Simulation summary

With r²SCAN, we obtain for MgGa2TeO6 (C2/c) (at 300 K) a phonon thermal conductivity of 7.4 W m⁻¹ K⁻¹, an isotopically pure κph of 7.5 W m⁻¹ K⁻¹, a lattice thermal conductivity κL for 100 nm grains of 4.7 W m⁻¹ K⁻¹, a lattice contribution to the thermal diffusivity of 2.8 mm²/s, a constant-volume volumetric heat capacity ρc_v of 2.61 MJ/(m³ K) and a heat-capacity-weighted anharmonic phonon linewidth as a percentage of frequency of 1.7.
With r²SCAN+rVV10, we obtain for Sn2TeSe3 (Pm) (at 300 K) a lattice thermal conductivity κL in the a direction of 0.97 W m⁻¹ K⁻¹, a lattice thermal conductivity along [010] of 5.7 W m⁻¹ K⁻¹ and a lattice thermal conductivity along the c axis of 5.9 W m⁻¹ K⁻¹.
With r²SCAN, we obtain for NaZnAs (P4/nmm) (at 300 K) a phonon thermal conductivity of 2.6 W m⁻¹ K⁻¹, an isotopically pure κph of 2.7 W m⁻¹ K⁻¹, a lattice thermal conductivity κL for 100 nm grains of 2.2 W m⁻¹ K⁻¹, a lattice contribution to the thermal diffusivity of 1.3 mm²/s, a constant-volume volumetric heat capacity ρc_v of 1.97 MJ/(m³ K) and a heat-capacity-weighted anharmonic phonon linewidth as a percentage of frequency of 2.7.
Calculations on CoInTeO6 (P312) (at 300 K) with r²SCAN+U yield a lattice thermal conductivity κL in the a direction of 21 W m⁻¹ K⁻¹, a lattice thermal conductivity along [010] of 21 W m⁻¹ K⁻¹ and a lattice thermal conductivity along the c axis of 17 W m⁻¹ K⁻¹.
Calculations on TlFeBr3 (#62) (at 300 K) with r²SCAN+U+rVV10 yield a lattice thermal conductivity κL in the a direction of 0.43 W m⁻¹ K⁻¹, a lattice thermal conductivity along [010] of 0.85 W m⁻¹ K⁻¹ and a lattice thermal conductivity along the c axis of 0.39 W m⁻¹ K⁻¹.
Calculations on orthorhombic Tb2TiO5 (at 600 K) with r²SCAN yield a lattice thermal conductivity κL in the a direction of 3.0 W m⁻¹ K⁻¹, a lattice thermal conductivity along [010] of 5.3 W m⁻¹ K⁻¹ and a lattice thermal conductivity along the c axis of 3.4 W m⁻¹ K⁻¹.
With r²SCAN, we obtain for HfNF (P21/c) (at 300 K) a lattice thermal conductivity κL in the a direction of 3.6 W m⁻¹ K⁻¹, a lattice thermal conductivity along [010] of 6.5 W m⁻¹ K⁻¹ and a lattice thermal conductivity along the c axis of 8.1 W m⁻¹ K⁻¹.
With r²SCAN+U, we obtain for Sr3CaMn2O8 (#99) (at 300 K) a phonon thermal conductivity of 4.4 W m⁻¹ K⁻¹, an isotopically pure κph of 4.4 W m⁻¹ K⁻¹, a lattice thermal conductivity κL for 100 nm grains of 3.5 W m⁻¹ K⁻¹, a lattice contribution to the thermal diffusivity of 1.6 mm²/s, a constant-volume volumetric heat capacity ρc_v of 2.67 MJ/(m³ K) and a heat-capacity-weighted anharmonic phonon linewidth as a percentage of frequency of 4.8.
Calculations on MgSc2SnO6 (R3) (at 300 K) with r²SCAN yield a lattice thermal conductivity κL in the a direction of 11 W m⁻¹ K⁻¹, a lattice thermal conductivity along [010] of 11 W m⁻¹ K⁻¹ and a lattice thermal conductivity along the c axis of 11 W m⁻¹ K⁻¹.
With r²SCAN, we obtain for Rb2MgFeH6 (#164) (at 300 K) a lattice thermal conductivity κL in the a direction of 2.6 W m⁻¹ K⁻¹, a lattice thermal conductivity along [010] of 2.6 W m⁻¹ K⁻¹ and a lattice thermal conductivity along the c axis of 18 W m⁻¹ K⁻¹.
With r²SCAN, we obtain for Cu2FeSn3S8 (#166) (at 600 K) a phonon thermal conductivity of 1.7 W m⁻¹ K⁻¹, an isotopically pure κph of 1.7 W m⁻¹ K⁻¹, a lattice thermal conductivity κL for 100 nm grains of 1.3 W m⁻¹ K⁻¹, a lattice contribution to the thermal diffusivity of 0.85 mm²/s, a constant-volume volumetric heat capacity ρc_v of 2.03 MJ/(m³ K) and a heat-capacity-weighted anharmonic phonon linewidth as a percentage of frequency of 7.6.
With r²SCAN, we obtain for BaMnP2S8 (#147) (at 600 K) a lattice thermal conductivity κL in the a direction of 0.92 W m⁻¹ K⁻¹, a lattice thermal conductivity along [010] of 0.92 W m⁻¹ K⁻¹ and a lattice thermal conductivity along the c axis of 0.57 W m⁻¹ K⁻¹.
With r²SCAN+rVV10, we obtain for W2Se3S (P-6m2) (at 300 K) a lattice thermal conductivity κL in the a direction of 77 W m⁻¹ K⁻¹, a lattice thermal conductivity along [010] of 77 W m⁻¹ K⁻¹ and a lattice thermal conductivity along the c axis of 1.3 W m⁻¹ K⁻¹.
With r²SCAN, we obtain for Ge3O4 (#55) (at 300 K) a phonon thermal conductivity of 11 W m⁻¹ K⁻¹, an isotopically pure κph of 11 W m⁻¹ K⁻¹, a lattice thermal conductivity κL for 100 nm grains of 7.1 W m⁻¹ K⁻¹, a lattice contribution to the thermal diffusivity of 4.3 mm²/s, a constant-volume volumetric heat capacity ρc_v of 2.50 MJ/(m³ K) and a heat-capacity-weighted anharmonic phonon linewidth as a percentage of frequency of 1.9.
With r²SCAN, we obtain for Zn2MoO4(TeO3) (#4) (at 300 K) a phonon thermal conductivity of 1.4 W m⁻¹ K⁻¹, an isotopically pure κph of 1.4 W m⁻¹ K⁻¹, a lattice thermal conductivity κL for 100 nm grains of 1.2 W m⁻¹ K⁻¹, a lattice contribution to the thermal diffusivity of 0.64 mm²/s, a constant-volume volumetric heat capacity ρc_v of 2.25 MJ/(m³ K) and a heat-capacity-weighted anharmonic phonon linewidth as a percentage of frequency of 4.2.
With r²SCAN, we obtain for MgP2 (#33) (at 600 K) a lattice thermal conductivity κL in the a direction of 4.8 W m⁻¹ K⁻¹, a lattice thermal conductivity along [010] of 5.3 W m⁻¹ K⁻¹ and a lattice thermal conductivity along the c axis of 6.7 W m⁻¹ K⁻¹.
With r²SCAN, we obtain for CaMg6ZnO8 (#123) (at 600 K) a phonon thermal conductivity of 4.7 W m⁻¹ K⁻¹, an isotopically pure κph of 4.8 W m⁻¹ K⁻¹, a lattice thermal conductivity κL for 100 nm grains of 3.5 W m⁻¹ K⁻¹, a lattice contribution to the thermal diffusivity of 1.2 mm²/s, a constant-volume volumetric heat capacity ρc_v of 3.87 MJ/(m³ K) and a heat-capacity-weighted anharmonic phonon linewidth as a percentage of frequency of 7.0.
Calculations on NdMnSbO (#129) (at 300 K) with r²SCAN yield a phonon thermal conductivity of 6.2 W m⁻¹ K⁻¹, an isotopically pure κph of 6.2 W m⁻¹ K⁻¹, a lattice thermal conductivity κL for 100 nm grains of 4.2 W m⁻¹ K⁻¹, a lattice contribution to the thermal diffusivity of 3.4 mm²/s, a constant-volume volumetric heat capacity ρc_v of 1.80 MJ/(m³ K) and a heat-capacity-weighted anharmonic phonon linewidth as a percentage of frequency of 1.1.
With r²SCAN+rVV10, we obtain for β-GaS (at 600 K) a phonon thermal conductivity of 12 W m⁻¹ K⁻¹, an isotopically pure κph of 13 W m⁻¹ K⁻¹, a lattice thermal conductivity κL for 100 nm grains of 7.3 W m⁻¹ K⁻¹, a lattice contribution to the thermal diffusivity of 6.6 mm²/s, a constant-volume volumetric heat capacity ρc_v of 1.86 MJ/(m³ K) and a heat-capacity-weighted anharmonic phonon linewidth as a percentage of frequency of 1.2.
Calculations on Ba2Yb(BO3)2Cl (#11) (at 600 K) with r²SCAN yield a lattice thermal conductivity κL in the a direction of 1.1 W m⁻¹ K⁻¹, a lattice thermal conductivity along [010] of 1.1 W m⁻¹ K⁻¹ and a lattice thermal conductivity along the c axis of 0.79 W m⁻¹ K⁻¹.
Calculations on SrAl2Si2O8 (#15) (at 600 K) with r²SCAN yield a phonon thermal conductivity of 1.4 W m⁻¹ K⁻¹, an isotopically pure κph of 1.4 W m⁻¹ K⁻¹, a lattice thermal conductivity κL for 100 nm grains of 1.4 W m⁻¹ K⁻¹, a lattice contribution to the thermal diffusivity of 0.53 mm²/s, a constant-volume volumetric heat capacity ρc_v of 2.64 MJ/(m³ K) and a heat-capacity-weighted anharmonic phonon linewidth as a percentage of frequency of 7.3.
Calculations on Y3ONSe2 (C2/m) (at 600 K) with r²SCAN yield a lattice thermal conductivity κL in the a direction of 1.8 W m⁻¹ K⁻¹, a lattice thermal conductivity along [010] of 3.1 W m⁻¹ K⁻¹ and a lattice thermal conductivity along the c axis of 1.8 W m⁻¹ K⁻¹.
Calculations on Ag2BeSiTe4 (#82) (at 300 K) with r²SCAN+rVV10 yield a phonon thermal conductivity of 1.5 W m⁻¹ K⁻¹, an isotopically pure κph of 1.5 W m⁻¹ K⁻¹, a lattice thermal conductivity κL for 100 nm grains of 0.99 W m⁻¹ K⁻¹, a lattice contribution to the thermal diffusivity of 1.1 mm²/s, a constant-volume volumetric heat capacity ρc_v of 1.39 MJ/(m³ K) and a heat-capacity-weighted anharmonic phonon linewidth as a percentage of frequency of 2.7.
Calculations on Mg2SnSiAs4 (#82) (at 600 K) with r²SCAN+rVV10 yield a phonon thermal conductivity of 6.0 W m⁻¹ K⁻¹, an isotopically pure κph of 6.0 W m⁻¹ K⁻¹, a lattice thermal conductivity κL for 100 nm grains of 3.0 W m⁻¹ K⁻¹, a lattice contribution to the thermal diffusivity of 3.7 mm²/s, a constant-volume volumetric heat capacity ρc_v of 1.60 MJ/(m³ K) and a heat-capacity-weighted anharmonic phonon linewidth as a percentage of frequency of 1.7.